Simulation summary

[r²SCAN] Ba2CaB6O12 (01-15) (R-3, no. 148): surface energy σ = 0.45 J/m²
[HSE06] Ca3FeRhO6 (R-3c) (remark: the magnetic order is undecided): magnetic moment per atom = 0.00 μB per atom
[HSE06] ScAl2F9 (P-3m1, no. 164): calculated smallest direct band-gap energy E_g,dir = 9.36 eV
[r²SCAN] Rb5Au2Bi (I4/mcm): volume per atom = 43.4 A^3/atom